DFT results

| Crystal | Space group | System | Functional | Remark | Result |
|---|---|---|---|---|---|
| (110) ScRuGa surface | Imma | top layer RuGa, then Sc and, on the other side, top layer Sc, then RuGa | r²SCAN | - | mean surface energy 1.73 J/m²; mean tensile surface stress averaged over directions 1.7 N/m |
| (001) RhZn13 surface | C2/m | top layer half a layer of Zn, then Zn and 2 Zn | r²SCAN | - | tensile surface stress averaged over directions 0.4 N/m |
| (100) Co7Ni3 surface | Amm2 | top layer Co4Ni, then Co3Ni2 | r²SCAN | - | work function 4.52 eV |
| cotunnite-type calcium dihydride | - | Ag atom occupying a Ca lattice site (AgCa), at the chemical potential limit most favorable to the defect | r2SCAN with HSE06 band edges | further charges may be stable | formation energy with Fermi level in mid gap 3.39 eV |
| stannite-type Cu2CdSiTe4 | - | Cu vacancy (VCu) | DD-RSH-CAM | - | transition level above valence band (0/-1) 0.04 eV; transition level below conduction band (0/-1) 1.47 eV |
| AlN (aluminium nitride) | - | Si atom occupying an Al lattice site adjacent to the N vacancy (SiAl–VN) | PBE0 | - | binding energy (positive if they attract) (Si_Al(+1) + v_N(+1) → Si_Al–v_N(+2)) -0.93 eV; binding energy (positive if they attract) (Si_Al(+1) + v_N(0) → Si_Al–v_N(+1)) 0.17 eV; binding energy (positive if they attract) (Si_Al(+1) + v_N(-1) → Si_Al–v_N(0)) 1.24 eV; binding energy (positive if they attract) (Si_Al(+1) + v_N(-2) → Si_Al–v_N(-1)) 1.86 eV; binding energy (positive if they attract) (Si_Al(-1) + v_N(-2) → Si_Al–v_N(-3)) 2.60 eV |
| Nb2O2(SO4)3 | Pna21 | Ta atom occupying a Nb lattice site (TaNb), on the 4a site, fractional coordinates 0.06, 0.12, 0 | DD-RSH-CAM | - | transition level above valence band (+2/+1) 0.98 eV; transition level below conduction band (+2/+1) 6.11 eV; transition level above valence band (+1/0) 1.94 eV; transition level below conduction band (+1/0) 5.15 eV |
| CdGeN2 (cadmium germanium nitride) | I-42d | native Ge interstitial (Ge_i), assuming phase equilibrium with the bulk decomposition products | r2SCAN with HSE06 band edges | further charges may be stable | formation energy with Fermi level in mid gap 4.17 eV |